DFT results

Crystal; Space group; Case; Method; Result
monoclinic ordered Ba0.25Sr0.75InAs0.5P0.5; Cm; superlattice period 2 + 2; HISS; calculated bandgap energy 0.00 eV
trigonal PdNi2; P-3m1; -; LDA; magnetic moment 0.55 μB/atom
TiNb; P-6m2; 3 + 3 superlattice; GGA-PBEsol; density of electronic states g(E) within roughly 0.4 eV on either side of the Fermi level 1.386 states/eV per atom
hexagonal ReTe2; P6_3/mmc; -; rev-vdW-DF2; density of electronic states g(E) within roughly 0.4 eV on either side of the Fermi level 0.810 states/eV per atom